First-principles data

Mo4S5Se3 (space group P3m1) by r2SCANh -> theoretical widest gap near the Fermi level 0.963 eV, theoretical gap between filled and empty levels 0.963 eV
KNaBi8O12I2 (space group Immm, no. 71) by PBE -> formation energy -1.08 eV/atom
Ga3PSb2 (space group I-4m2) by PBE -> volume 26.7 Å³/atom
WSiC2 (space group P3m1, no. 156) by PET-OMat-S (machine-learned potential) -> volume 11.7 Å³/atom
LiSe (space group P6_3/mmc, no. 194) by WC (remark: doubtful: the gap is so narrow that the bands may be crossed or inverted) -> theoretical band gap 0.06 eV
tetragonal WSi2 (space group I4/mmm, no. 139), neutral Si vacancy (V_Si), Si-rich case, periodic cell with 27 atoms by PET-OMAD-S (machine-learned potential) -> formation energy 2.31 eV
Na2Se2S (space group Cmc2_1, no. 36) by r2SCAN+rVV10 -> volume 23.2 Å³/atom
CdCl2-type NiCl2, sheet, 3 ML by LDA -> largest spin moment on one atom 1.390 μB
SnS2 (space group Fd-3m), (001) surface, 10.4 Å film by r²SCAN -> theoretical smallest direct gap 1.227 eV [expt.: bulk SnS2 (CdI2 type (C6), P-3m1): smallest direct gap 2.88 eV (direct transition, optical absorption)]
AlScO3 (space group P3m1, no. 156), sheet, layer number N = 1 by vdW-DF (remark: doubtful) -> electron affinity 6.42 eV
Ti2GeSi3 (space group P2, no. 3), Ga-on-Ge substitution (Ga_Ge) (site 1 of 2), 1 out of 6 by PBEsol -> substitution energy 0.30 eV
RuIr2 (space group P-3m1, no. 164) by PET-OMat-S (machine-learned potential) -> volume 14.3 Å³/atom
A-Gd2O3 by PBEsol -> lattice constant a 3.705 Å, lattice constant c 5.835 Å, density 8.676 g/cm³, mean distance to the nearest neighbour 2.299 Å, shortest distance between two atoms 2.229 Å [expt.: Gd2O3 (phase not stated): density 7.41 g/cm³ (theoretical density)]
anatase-type ZrO2, (110)-oriented surface, 5.6 Å thick layer by RPBE (remark: doubtful: it includes the strain energy of another functional's geometry) -> surface energy 1.14 J/m2 [expt.: ZrO2 (monoclinic, P21/c): mean surface energy 2.9 J/m² (surface enthalpy, hydrated surface, averaged over facets, calorimetry on nanoparticles)]
ScAl2N3 (space group P-3m1, no. 164), (0001)-oriented surface, 12.7 Å thick layer by BLYP (remark: doubtful: it includes the strain energy of another functional's geometry) -> surface energy 0.64 J/m2
Nb2W2S5Se3 (space group P3m1), neutral S-on-W antisite (next to 3 S and 3 Se), 36-atom cell, from the pure elements by PBE+D3(BJ) -> formation energy 5.25 eV